Simulation summary

With r2SCAN, we obtain for Sr₃MgTa₂O₉ (#164) a m*_DOS (electrons) of 0.75 m0, a Nc at 300 K of 1.6e+19 cm⁻³, a splitting between the lowest and second-lowest conduction bands of 0.12 eV, an effective mass of holes of 1.9 m0, a density of states effective mass of holes of 5.1 m0 and an effective valence band density of states (300 K) of 2.9e+20 cm⁻³.
Calculations on La₃Ta₂O₂N₅ (#139) with r2SCAN yield a m*_DOS (electrons) of 0.61 m0, a Nc at 300 K of 1.2e+19 cm⁻³, a splitting between the lowest and second-lowest conduction bands of 0.15 eV, an effective mass of holes of 0.99 m0, a density of states effective mass of holes of 2.8 m0 and an effective valence band density of states (300 K) of 1.2e+20 cm⁻³.